Simulation summary

- an O vacancy near the interface of amorphous Al2O3 on β-Ga2O3(-201), 1.1 Å into the β-Ga2O3 from interface 1, at a site bonded to 3 Ga: HSE06 (remark: one site in one model; a metastable level; not converged with the cell's size; this method missed its lab check; includes rebonding) vertical level above valence band of β-Ga2O3 (charge +1 to +2) 0.62 eV, ionic relaxation energy in charge state +2 after a vertical transition from charge state +1 2.15 eV, offset ΔQ of the potential energy minima in the configuration coordinate diagram, +2/+1 12.1 amu^½ Å